Computed values

crystal; symmetry; method; mean distance from Ba to its 9 nearest neighbours [Å]
orthorhombic ordered Ba0.5Sr2.5Ti2O7; Cmmm, #65; HSE06; 2.790
BaSr3TiCoO8; Amm2; PBEsol; 2.691